Computed values

r2SCAN+U shifted to the HSE06 gap predicts that BaTm₂NiO₅ (No. 62) has a refractive index at long wavelengths of 2.01, an electronic permittivity of 4.03, a refractive index at 589 nm of 2.05, a birefringence at long wavelengths of 0.024, a birefringence at 589 nm of 0.027 and a Abbe number of 36.
HSE gives C₁₄H₁₈O₈ (No. 4) a theoretical least direct gap of 6.33 eV and a theoretical band gap with spin-orbit coupling of 6.33 eV.
r²SCAN predicts that K4Cu3(HAsO4)2(AsO4)2 (P21/c) has a distance to the next valence band of its spin of 0.01 eV.
r²SCAN predicts that Ca₄Ir₇As₆ (No. 229) has a quadrupole coupling size (As) of 23.1 MHz and a highest NQR line (As) of 11.6 MHz.